Compound & Space group & System & Theory & Result \\
\hline
ScAuGa & P$\bar{6}$m2, No. 187 & - & MACE-MPA-0 (machine-learned potential) & isotropic shear modulus μ (Hill approximation) 45.09 GPa; E$_{Hill}$ 116.8 GPa; stiffness matrix element C11 189.6 GPa; stiffness matrix element C12 95.69 GPa; stiffness matrix element C13 48.19 GPa; stiffness matrix element C33 126.3 GPa \\
Al$_2$Ge$_2$O$_7$ & C2/m, No. 12 & at a pressure of 9 GPa & DFT (PBEsol) & isotropic shear modulus μ (Hill approximation) 80.55 GPa; E$_{Hill}$ 213.6 GPa; Poisson's ratio (Hill) 0.326; longitudinal sound speed in the polycrystalline material 8.250 km/s; transverse sound velocity v$_t$ of the polycrystalline aggregate 4.195 km/s \\